Simulation summary

YCd$_{3}$ (space group Fm$\bar{3}$m, No. 225) / r²SCAN / real part of the dielectric function at 633 nm: -4.2 / imaginary part of the dielectric function at 633 nm: 28